Simulation summary

Within r2SCAN on HSE06 geometries, the niobium–yttrium complex (NbZr–YZr) in baddeleyite (zirconia) (charge +1, spin 1/2, about C1 symmetry, nucleus: Zr with 7 O at 2.03 to 2.34 Å, 2.17 Å from the atom with the most spin) is found to have an e²qQ/h (⁹¹Zr) of 22.5 MHz and a spin density integrated over the atom's Voronoi cell of -0.016 electrons.